* Ge₄SSeTe₂, sheet: HSE06@PBE ionization potential 4.34 eV
* Ca2TeO5 (C2/c): GGA-PBEsol density 4.680 g/cm³, mean distance to the nearest neighbour 2.030 Å, lattice constant a 11.99 Å, lattice constant b 5.636 Å, lattice constant c 7.231 Å, β of the conventional cell 123.3 °
* PdNiGeSi (Pmn21), +1% biaxial strain in the (100) plane: revPBE volume 14.7 Å³ per atom
* NbOSe, freestanding sheet: PET-OMat-S (machine-learned potential) mean in-plane Young's modulus of the sheet 91.68 N/m
* GeSiO<sub>4</sub> (#216): PBE0 calculated band gap 6.72 eV
* Cu<sub>4</sub>In<sub>3</sub>Sn (#25), +2% uniaxial strain along [100]: PET-OMat-S (machine-learned potential) volume 18.4 Å³ per atom
* W<sub>2</sub>MoS<sub>6</sub>, freestanding sheet: GGA-PBEsol ionization potential 5.78 eV
* GeSiCSn (#8), -0.75% biaxial strain in the (001) plane: r²SCAN density of states within about 0.2 eV of the Fermi level 0.265 states/eV per atom, energy relative to the unstrained cell 1.051 meV/atom, mean in-plane stress, positive in tension -1.059 GPa
* ZrNiSi<sub>4</sub> (#166): PET-OMat-S (machine-learned potential) volume 15.9 Å³ per atom
* Nb<sub>3</sub>Zr<sub>2</sub>N<sub>5</sub> (#166): LDA formation energy -1.74 eV per atom
* ZrSnS4 (P2/m), +1% uniaxial strain along [001]: PBE+D3(BJ) lowest optical phonon at the zone centre (negative if imaginary) 40.15 cm⁻¹
* A15 triniobium aluminide: r²SCAN density of states within about 0.2 eV of the Fermi level 1.485 states/eV per atom
* PbTiO3 (Amm2): GGA-PBEsol density 8.152 g/cm³, mean distance to the nearest neighbour 1.988 Å, lattice constant a 3.892 Å, lattice constant b 5.586 Å, lattice constant c 5.680 Å, mean distance from the Pb site to its 12 nearest neighbours 2.811 Å [experiment: PbTiO3 (P4mm): density = 7.9 g/cm³ (single crystal)]
* BaHfN<sub>2</sub> (#160), +1.2% biaxial strain in the (0001) plane: GGA-PBEsol energy relative to the unstrained cell 3.242 meV/atom, mean in-plane stress, positive in tension 2.239 GPa
* InGa<sub>2</sub>As<sub>2</sub>Sb (#44), -2% biaxial strain in the (001) plane: GGA-PBE calculated band gap 0.00 eV
* InGa<sub>3</sub>Al<sub>2</sub>P<sub>6</sub> (#115): GFN1-xTB (tight binding) lowest optical phonon at the zone centre (negative if imaginary) 55.20 cm⁻¹
* InGa2AlO6 (R3): LDA shear modulus (Hill average) 96.76 GPa, Young's modulus (Hill average) 253.5 GPa, elastic constant C11 390.4 GPa, elastic constant C12 180.0 GPa, elastic constant C13 134.4 GPa
* Hg<sub>2</sub>SSe (#156), -1% uniaxial strain along [0001]: WC calculated band gap 0.00 eV
* Li<sub>3</sub>WCo<sub>4</sub>O<sub>8</sub> (#12): PBE+U largest spin moment on one atom 2.690 μB
* VSnSe<sub>4</sub>, freestanding sheet: GGA-PBE density of states within about 0.2 eV of the Fermi level 0.370 states/eV per atom
* NaTl-type LiCd (Fd-3m): GGA-PBEsol formation energy -0.27 eV per atom
* AuMn (#221): GGA-PBEsol (remark: not the ground state; doubtful) bulk modulus 137 GPa
* CdZnF<sub>4</sub>, freestanding sheet, +3.6% uniaxial strain along a shortest lattice vector, other dimensions held: PBE+SOC (remark: doubtful) hole mass (harmonic mean over directions) 3.013 m_e
* zinc(II) oxide: GGA-PBE calculated band gap 0.79 eV [experiment: band gap = 3.4 eV (0 K)]